Simulation summary

At the r2SCAN on r2SCAN+rVV10 geometries level, a Hf atom (in C6H18HfN3OZn; bonded to O and 3 N) of the adsorbed product of the step Zn-O-H* + Hf(NMe2)4 → Zn-O-Hf(NMe2)3* + HNMe2 (earlier: ZnMe2 binds at O-H and loses Me as CH4, then H2O replaces the grafted group's Me with OH, releasing CH4) on (101) surface of α-cristobalite SiO₂ with a single-silanol density of 4.9 nm⁻² (θ = 0.61 nm⁻²) (remark: the product may have lower forms) shows a ground-state q_Bader(Hf) of 2.33 e, a Bader charge on Hf in the core-hole state, including the charge of the hole of 2.35 e and a Bader electrons gained by the adsorbate upon core-hole creation (overestimates the charge transfer) of 0.10.

At the DFT (r2SCAN) level, Hf replacing Ir at the coherent twin interface with (111) twin plane in cubic Ir (space group Fm3̄m, No. 225) shows a Bader charge on Hf at the site closest to the fault plane of 1.84 e, a nearest-neighbor distance of Hf on the site nearest the fault plane of 2.738 Å, a Bader charge of Hf far from the fault of 1.84 e, a shortest interatomic distance to Hf at a site far from the fault of 2.733 Å and a ΔV_rel at a site remote from the fault plane of 4.6 Å³.

At the r2SCAN on r2SCAN+rVV10 geometries level, a surface Hf atom (bonded to 6 O, and to O of the adsorbate; 1.3 Å below the adsorbate-free surface's top heavy atom) beside intact adsorbed CO2 on clean (1̄11) face of HfO₂ in the monoclinic phase (θ = 0.76 nm⁻²) shows a ground-state q_Bader(Hf) of 2.66 e and a Bader charge on Hf in the core-hole state, including the charge of the hole of 2.79 e.

At the DFT (r2SCAN) level, vacancy-assisted Hf migration in cubic Cu (space group Fm3̄m, No. 225) (substituting for Cu, as a complex with a vacant Cu site) shows a Bader atomic charge of hafnium in the transition-state configuration of 1.61 e, a Hf magnetic moment at the saddle point of 0.0 Bohr magnetons, a transition-state relaxation volume of 7.6 Å³ and a minimum Hf-Cu distance at the transition state of 2.56 Å.

At the r2SCAN on r2SCAN+rVV10 geometries level, a Hf atom (bonded to 4 Cl, and to 2 N of the surface) of intact adsorbed HfCl4 on a-Si₃N₄ surface at coverages of 4.3 nm⁻² for NH₂ and 4.3 nm⁻² for NH (θ = 0.86 nm⁻²) (remark: one small patch, and a learned potential made the glass; the surface is metastable, as it has a lower form) shows a ground-state q_Bader(Hf) of 2.43 e.

At the DFT (r2SCAN) level, Ga on Hf's site in HfZrO4 (space group Pc) (polar orthorhombic phase, Hf and Zr in alternate (001) planes, charge -1, atom: Hf with 7 O at 2.03 to 2.28 Å, 3.7 Å from the defect) shows a Hf Bader charge q (ground state) of 2.66 e and a Bader charge difference Δq of Hf (defective minus pristine crystal) of -0.01 e.

According to DFT (r2SCAN), Hf on Al's site at the coherent twin boundary on (111) in Al3Sc (space group Pm-3m) has a Bader charge on Hf at the site closest to the fault plane of 0.37 e, a nearest-neighbor distance of Hf on the site nearest the fault plane of 2.843 Å, a Bader charge of Hf far from the fault of 0.38 e, a shortest interatomic distance to Hf at a site far from the fault of 2.877 Å and a ΔV_rel at a site remote from the fault plane of 11.9 Å³.

According to DFT (r2SCAN), a Hf atom (bonded to 4 O at 2.02 to 2.30 Å, 1 C at 2.06 Å and 1 N at 2.19 Å; bonded to the added C; 2.3 Å into the monoclinic HfO2(010) from the electrode's outer plane) at C on O's site (2.2 Å into the monoclinic HfO2(010) from the electrode's outer plane) in a stack of monoclinic HfO₂(010) sandwiched between TiN(001) electrodes (remark: one small model of the interface; the stack has a lower, rebuilt form; includes a wider rearrangement of the stack) has a q_Bader(Hf) in the ground state of 2.47 e and a core-hole-induced increase in on-site electron occupation for bands within about 1 eV of EF of 0.30.

At the rev-vdW-DF2 level, single Hf atom on freestanding pristine monolayer 1H-TaS₂ (as adsorbed) shows a net atomic charge of Hf from Bader analysis of 1.58 e, a Hirshfeld magnetic moment of Hf of 0.00 Bohr magnetons, a total magnetic moment of 0 Bohr magnetons, a nearest-neighbour Hf–S distance of 2.32 Å and a nearest-neighbour Hf–Ta distance of 3.09 Å.

At the r2SCAN on r2SCAN+rVV10 geometries level, a Hf atom (in Cl3Hf; bonded to 3 Cl, and to O of the surface) of the adsorbed product of the step O-H* + HfCl4 → O-HfCl3* + HCl on Si₀.₅Ge₀.₅(100) with Si–OH and Ge–H on every dimer, alternating sides along the dimer row (θ = 0.82 nm⁻²) (remark: one random arrangement of the alloy; the product may have lower forms) shows a ground-state q_Bader(Hf) of 2.39 e.

At the r2SCAN on r2SCAN+rVV10 geometries level, a Hf atom (in C12H33HfN4; bonded to 4 N, and to O of the surface) of reacted Hf(NEtMe)4 (turned into C12H33HfN4 (with H from the slab, on O)) on Si(100)-(2×1), with one OH and one H on each dimer, and every OH on the same side of the row (coverage 0.42 per nm²) (remark: other products may be lower) shows a ground-state q_Bader(Hf) of 2.43 e.

According to r2SCAN on r2SCAN+rVV10 geometries, a Hf atom (bonded to 4 Cl, and to 2 N of the surface) of intact adsorbed HfCl4 on clean AlN(101̄0) surface (θ = 1.08 nm⁻²) (remark: less sure, as electrons probably drifted into a level that the hole pulls down) has a Bader charge on Hf in the core-hole state, including the charge of the hole of 2.30 e and a Bader electrons gained by the adsorbate upon core-hole creation (overestimates the charge transfer) of 0.63.

At the r2SCAN on r2SCAN+rVV10 geometries level, a Hf atom (in Cl3Hf; bonded to 3 Cl, and to 3 Pt of the surface) of the adsorbed product of the step HfCl4 → HfCl3* + Cl* on adsorbate-free Pt(111) (θ = 0.94 nm⁻²) (remark: the program warned about the relaxation's electronic state; the product may have lower forms) shows a ground-state q_Bader(Hf) of 2.20 e, a Bader charge on Hf in the core-hole state, including the charge of the hole of 2.04 e and a Bader electrons gained by the adsorbate upon core-hole creation (overestimates the charge transfer) of 0.92.

According to r2SCAN on r2SCAN+rVV10 geometries, a Hf atom (in Cl3Hf; bonded to 3 Cl, and to 2 Ge of the surface) of the adsorbed product of the step HfCl4 → HfCl3* + Cl* on Ge(100)-p(2×2) (clean, buckled dimers) (θ = 0.78 nm⁻²) (remark: the product may have lower forms) has a ground-state q_Bader(Hf) of 2.08 e.

At the r2SCAN on r2SCAN+rVV10 geometries level, a Hf atom (in Cl3Hf; bonded to 3 Cl, and to O and Ru of the surface) of the adsorbed product of the step HfCl4 → HfCl3* + Cl* on Ru(0001)-(2×2) with 0.25 ML of O in hcp sites (θ = 0.99 nm⁻²) (remark: the product may have lower forms) shows a ground-state q_Bader(Hf) of 2.21 e, a Bader charge on Hf in the core-hole state, including the charge of the hole of 2.02 e and a Bader electrons gained by the adsorbate upon core-hole creation (overestimates the charge transfer) of 1.04.

At the r2SCAN on r2SCAN+rVV10 geometries level, a Hf atom (in C6H18HfN3; bonded to 3 N, and to O of the surface) of the adsorbed product of the step O-H* + Hf(NMe2)4 → O-Hf(NMe2)3* + HNMe2 on (111) surface of TiN with a full oxygen overlayer where the next nitrogen layer would lie and hydrogen on every third oxygen atom (θ = 1.08 nm⁻²) (remark: an idealized termination; the product may have lower forms) shows a ground-state q_Bader(Hf) of 2.36 e.

According to r2SCAN+rVV10, one Hf atom on a free-standing 1H-MoS₂ sheet with a MoS3 vacancy complex cut from the top side, three S neighbours of the missing Mo being absent (adsorbed state for incidence from below) has a net atomic charge of Hf from Bader analysis of 1.65 e, a Hirshfeld magnetic moment of Hf of 0.25 Bohr magnetons, a total magnetic moment of 2 Bohr magnetons, a nearest-neighbour Hf–S distance of 2.42 Å and a nearest-neighbour Hf–Mo distance of 3.13 Å.

At the r2SCAN on r2SCAN+rVV10 geometries level, a Hf atom (in Cl3Hf; bonded to 3 Cl, and to 3 O of the surface) of the adsorbed product of the step HfCl4 → HfCl3* + Cl* on bare anatase TiO2(101) (coverage 0.86 per nm²) (remark: the product may have lower forms) shows a ground-state q_Bader(Hf) of 2.51 e, a Bader charge on Hf in the core-hole state, including the charge of the hole of 2.57 e and a Bader electrons gained by the adsorbate upon core-hole creation (overestimates the charge transfer) of 0.45.

According to r2SCAN (VASP), substitutional Hf on the Si site at the (4,1) stacking fault on the (0001) plane in hexagonal SiC (space group P6₃mc, No. 186) (4H stacking, Zhdanov indices ordered towards the Si face, total charge 0 e) has a Bader charge on Hf at the site closest to the fault plane of 2.0 e, a distance from Hf on the site closest to the fault plane to its nearest C neighbor of 2.087 Å, an off-center displacement of Hf at the site closest to the fault plane of 0.01 Å, a Bader charge of Hf far from the fault of 2.0 e, a distance from Hf to its nearest C neighbor in the bulk-like region far from the fault of 2.091 Å and an off-center displacement of Hf far from the fault of 0.07 Å.

According to DFT (r2SCAN), a Hf atom (bonded to 6 O at 2.00 to 2.36 Å; 4.7 Å into the amorphous HfO2 from the electrode's outer plane) in a stack of a-HfO₂ between two Ti₃AlC(001) contacts (remark: one small model of the interface; the stack's own moments are left out) has a q_Bader(Hf) in the ground state of 2.67 e.

At the DFT (r2SCAN) level, Al at the Si position in zircon-type HfSiO₄ (charge -1, atom: Hf with 8 O at 2.13 to 2.29 Å, 3.0 Å from the defect) shows a Hf Bader charge q (ground state) of 2.73 e and a Bader charge difference Δq of Hf (defective minus pristine crystal) of -0.01 e.

At the r2SCAN on r2SCAN+rVV10 geometries level, a Hf atom (bonded to 4 I, and to 3 O of the surface) of intact adsorbed HfI4 on bare α-Al2O3(0001) (coverage 0.73 per nm²) (remark: at best metastable, as a reacted form is lower) shows a ground-state q_Bader(Hf) of 2.31 e, a Bader charge on Hf in the core-hole state, including the charge of the hole of 2.15 e and a Bader electrons gained by the adsorbate upon core-hole creation (overestimates the charge transfer) of 0.38.

According to r2SCAN on r2SCAN+rVV10 geometries, a Hf atom (in C9H24HfN3; bonded to 3 N, and to 3 O of the surface) of the adsorbed product of the step Hf(NEtMe)4 → Hf(NEtMe)3* + NEtMe* on clean (1̄11) face of ZrO₂ in the monoclinic phase (θ = 0.75 nm⁻²) (remark: the product may have lower forms) has a ground-state q_Bader(Hf) of 2.49 e, a Bader charge on Hf in the core-hole state, including the charge of the hole of 2.54 e and a Bader electrons gained by the adsorbate upon core-hole creation (overestimates the charge transfer) of 0.40.

According to DFT (r2SCAN), a Hf atom (bonded to 5 O at 2.02 to 2.11 Å and 1 Ru at 2.82 Å; 2.7 Å into the amorphous HfO2 from the electrode's outer plane) in a stack of amorphous HfO₂ sandwiched between two Ru(0001) electrodes (remark: one small model of the interface; the stack has a lower, rebuilt form) has a q_Bader(Hf) in the ground state of 2.58 e and a core-hole-induced increase in on-site electron occupation for bands within about 1 eV of EF of 0.30.